Computed values

[LAK on r2SCAN geometries] amorphous Ga-Zn oxide (Ga:Zn = 1:5), O atom (neighbours Ga at 1.81 Å (which has 3 O), Zn at 2.00 Å (4 O), Zn at 2.01 Å (4 O), Zn at 2.16 Å (4 O); 2.85 Å from the defect) at an O vacancy (charge +1; the missing O was bonded to 2 Ga and 1 Zn; nearest metals Ga at 1.6 Å, Zn at 1.8 Å, Ga at 2.1 Å, Zn at 3.4 Å and Zn at 3.4 Å) (remark: a learned potential made the glass; this form is never the stable one in HSE06): s-orbital spin population in the atom's PAW sphere = 0.003 electrons, spin-up minus spin-down p occupancy of the atom's PAW sphere = 0.066 electrons
[LAK on r2SCAN geometries] non-crystalline In-Zn oxide of metal composition In:Zn = 1:1, H atom (neighbours Zn at 1.74 Å (which has 4 O), Zn at 1.76 Å (4 O); nearest O at 2.30 and 2.36 Å) with the most spin in its sphere at interstitial H (charge 0; as H on metal; nearest metals Zn at 1.7 Å, Zn at 1.8 Å, In at 3.0 Å, In at 3.1 Å and Zn at 3.2 Å) (remark: a learned potential made the glass; the structure isn't a minimum in HSE06; this form is never the stable one in HSE06): s-orbital spin population in the atom's PAW sphere = 0.175 electrons
[HSE06 on r2SCAN geometries] amorphous InGaZnO4 of low density (5.24 g/cm³), In atom (neighbours O at 2.01, 2.06, 2.13 and 2.13 Å; nearest metal In at 3.17 Å; 2.3 Å from the defect) at an O vacancy (charge +1; the missing O was bonded to 2 In and 1 Zn; nearest metals Zn at 1.9 Å, In at 2.3 Å, In at 2.5 Å, Ga at 3.1 Å and Ga at 3.8 Å) (remark: a learned potential made the glass; this form is never the stable one in HSE06): s-orbital spin population in the atom's PAW sphere = 0.015 electrons, spin-up minus spin-down p occupancy of the atom's PAW sphere = 0.007 electrons, local d spin magnetization in the PAW sphere = 0.005 electrons
[LAK on r2SCAN geometries] amorphous In-Ga-Zn-O (In:Ga:Zn = 1:3:2), Zn atom (neighbours O at 1.89, 1.97 and 2.01 Å; nearest metal In at 2.77 Å; 4.78 Å from the defect) with the most spin in its sphere at an O vacancy holding one H (charge 0; as H on metal; the missing O was bonded to 1 In, 1 Ga and 2 Zn; nearest metals Ga at 1.6 Å, Zn at 1.9 Å, In at 2.6 Å, Zn at 2.6 Å and Zn at 3.6 Å) (remark: a learned potential made the glass; it may ionize in a larger cell; this form is never the stable one in HSE06): s-orbital spin population in the atom's PAW sphere = 0.088 electrons, spin-up minus spin-down p occupancy of the atom's PAW sphere = 0.068 electrons, local d spin magnetization in the PAW sphere = 0.000 electrons
[LAK on r2SCAN geometries] amorphous In-Ga oxide (In:Ga = 1:2), In atom (neighbours O at 2.09, 2.09 and 2.28 Å; nearest metal Ga at 3.04 Å; 2.22 Å from the defect) with the most spin in its sphere at an O vacancy holding one H (charge 0; as H on metal; the missing O was bonded to 2 In and 1 Ga; nearest metals Ga at 1.8 Å, In at 2.2 Å, In at 2.3 Å, Ga at 3.0 Å and Ga at 3.4 Å) (remark: a learned potential made the glass; this form is never the stable one in HSE06): s-orbital spin population in the atom's PAW sphere = 0.247 electrons, spin-up minus spin-down p occupancy of the atom's PAW sphere = 0.101 electrons, local d spin magnetization in the PAW sphere = -0.007 electrons
[r2SCAN meta-GGA] amorphous In-Ga-Zn oxide (In:Ga:Zn = 1:1:4), Zn atom (neighbours O at 1.93, 1.96 and 2.02 Å; nearest metal Zn at 2.99 Å; 2.16 Å from the defect) at an O vacancy (charge +1; the missing O was bonded to 1 In, 1 Ga and 2 Zn; nearest metals Ga at 1.8 Å, Zn at 2.2 Å, In at 2.5 Å, Zn at 2.6 Å and Zn at 3.2 Å) (remark: a learned potential made the glass; this form is never the stable one in HSE06): s-orbital spin population in the atom's PAW sphere = 0.020 electrons, spin-up minus spin-down p occupancy of the atom's PAW sphere = 0.020 electrons, local d spin magnetization in the PAW sphere = 0.006 electrons
[r2SCAN meta-GGA] amorphous In-Ga-Zn-O (In:Ga:Zn = 2:1:2), In atom (neighbours O at 2.08, 2.08, 2.10 and 2.11 Å; nearest metal Zn at 3.23 Å; 4.71 Å from the defect) at an O vacancy (charge +1; the missing O was bonded to 1 In, 1 Ga and 1 Zn; nearest metals Ga at 1.7 Å, Zn at 1.9 Å, In at 2.1 Å, Zn at 3.3 Å and In at 3.4 Å) (remark: a learned potential made the glass; this form is never the stable one in HSE06): s-orbital spin population in the atom's PAW sphere = 0.004 electrons, spin-up minus spin-down p occupancy of the atom's PAW sphere = 0.002 electrons, local d spin magnetization in the PAW sphere = 0.001 electrons
[r2SCAN meta-GGA] amorphous In-Ga-Zn oxide (In:Ga:Zn = 1:3:6), O atom (neighbours Zn at 1.90 Å (which has 2 O), Zn at 2.08 Å (4 O), Zn at 2.12 Å (4 O), Zn at 2.18 Å (4 O), Zn at 2.23 Å (5 O); 3.05 Å from the defect) at an O vacancy (charge +1; the missing O was bonded to 1 Ga and 3 Zn; nearest metals Zn at 1.7 Å, Zn at 2.0 Å, Zn at 2.6 Å, Ga at 2.7 Å and Ga at 3.4 Å) (remark: a learned potential made the glass; this form is never the stable one in HSE06): s-orbital spin population in the atom's PAW sphere = 0.005 electrons, spin-up minus spin-down p occupancy of the atom's PAW sphere = 0.054 electrons